ordered PbZr₀.₅Ti₀.₅O₃ (Pmm2) (ε_biax = -1.2% in the (010) plane) was studied in DFT (LDA) (remark: doubtful), where its me* equals 0.84 m_e.